DFT results

DFT-PBEsol run on MoP2 (space group P63/mmc), Ta replacing Mo, 1 out of 8 (remark: doubtful: it includes the strain energy of another functional's geometry) finished: substitution energy = 0.1 eV
SevenNet-0 (machine-learned potential) run on In2GaSb3 (space group Cm), Sn replacing Ga, 1 out of 5 finished: substitution energy = 0.3 eV
DFT (LDA) run on ZnWO4 (space group C2/c), two-dimensional crystal, 2-layer finished: ionization potential = 7.8 eV
r²SCAN+rVV10 run on HfTiTe4 (space group P-3m1), neutral Te-site vacancy (next to 3 Hf), 24-atom simulation cell, with respect to the elemental phases (remark: doubtful: it includes the strain energy of another functional's geometry) finished: E_f = 3.1 eV
optB86b-vdW run on Co2ZrSi2 (space group I4/mmm), (100) surface plane, 3.7 Å thick film finished: workfunction = 4.8 eV
DFT-PBE run on TaMoCN (space group P3m1), (11-20) surface plane, 4.4 Å thick film (remark: doubtful) finished: density of states at the Fermi level = 0.382 states/eV per atom
Stillinger-Weber (force field) run on Hg4Zn4Se3STe4 (space group Pm) finished: bulk modulus B0 = 59 GPa
DFT-PBEsol run on CdSnO3 (space group C2/m), Sb replacing Sn, doped with 16.7% antimony finished: theoretical largest Eg near the Fermi energy = 0.585 eV, theoretical E_gap (HOMO-LUMO) = 0.000 eV; vs experiment: undoped CdSnO3 (perovskite): band gap = 3.0 eV
DFT-PBE run on Pd2Se2TeS (space group P21) (remark: doubtful: it relaxed to a cell whose proportions differ from the given one's by over 8%) finished: electron effective mass = 0.98 m₀
DFT (LDA) run on SnPtS2Se2 (space group C2/m), two-dimensional crystal, 2-layer finished: theoretical band gap Eg = 0.7 eV
GFN1-xTB (tight binding) run on Ge3C (space group R3m), neutral Ge-on-C antisite defect, cell size N_atoms = 28 finished: density of states within about 0.4 eV of the Fermi energy = 0.229 states/eV per atom
revPBE+D3(BJ) run on Al4PAs3 (space group Cm) finished: theoretical largest Eg near the Fermi energy = 1.429 eV, theoretical E_gap (HOMO-LUMO) = 1.429 eV
DFT-PBE run on α-PbO2-type TiO2, (010) surface plane, 5.5 Å thick film (remark: doubtful: it includes the strain energy of another functional's geometry) finished: surface energy per unit area = 0.8 J/m2; vs experiment: TiO2 (rutile, P42/mnm): mean surface energy = 2.2 J/m² (calorimetry)
DFT-r2SCAN run on AgTlTe (space group Pnma), (010) surface plane, 9.9 Å thick film (remark: doubtful: the cells may differ in a second way, such as a distortion that only some of them made, so their differences needn't come from the stated change) finished: ionization potential = 4.9 eV
DFT-PBEsol run on TaNbCN (space group P3m1), O replacing N, doped with 25% oxygen finished: density of states within about 0.4 eV of the Fermi energy = 0.436 states/eV per atom
DFT-PBEsol run on YSc2AlN4 (space group Cm) finished: theoretical minimum direct band gap = 1.234 eV